DFT results

LiAu2BiCl6 (space group R-3, no. 148)
functional: HSE
calculated Eg: 3.41 eV

ScRh2Cu (space group P4/mmm, no. 123)
functional: r²SCAN
volume per atom: 14.3 Å³ per atom

half-Heusler ZrCoBi, uniaxially strained by -1% along [110]
functional: GGA-PBEsol
energy relative to the unstrained structure: 0.992 meV atom⁻¹
uniaxial tensile stress (negative in compression): -1.649 GPa

TiFe4Pd (space group F-43m), on the lattice of ZrFe4Pd
functional: r²SCAN+SOC
remark: doubtful
net magnetization: 1.57 μB/atom

K2SnNbO6 (space group Fm-3m, no. 225)
functional: MACE-MPA-0 (machine-learned potential)
longitudinal wave velocity of the polycrystalline aggregate: 6.872 km/s
polycrystalline transverse sound velocity: 3.948 km/s
Debye temperature from elastic constants: 542.6 K

Ga3InAsSb2P (space group Pm, no. 6)
functional: r²SCAN+SOC
remark: doubtful: the gap is so narrow that the bands may be inverted
hole effective mass (harmonic mean over directions): 0.055 m₀

LuSbO4 (space group I41/a, no. 88)
functional: r²SCAN+D3(BJ)-ATM
CBM effective mass: 0.37 m₀

FrLuTe2 (space group P63/mmc, no. 194)
functional: rVV10
calculated Eg (direct): 1.379 eV